Computed values

Compound  Space group  System  Theory  V/N [Å3/atom]
Zn2HgP6F6  C2/m  -  vdW-DF-C09  15.5
La4As2SSe2  No. 12  -1% axial strain in the [010] direction  DFT-PBEsol  27.0
zirconium monogermanide  No. 62  -1.5% (001) biaxial strain  DFT-PBEsol  17.9
Mn3PtPdNi7  Pmmm  at 1.5 GPa  SOGGA  11.5
MoGaF6  Fm-3m  -  MACE-MPA-0 (machine-learned potential)  16.1
Cs3OsS4  No. 139  -  DFT-PBEsol  31.5
In3AsS3  No. 8  -  DFT-PBEsol  27.5
C4Cl6  C2/m  at 1.5 GPa  rVV10  20.1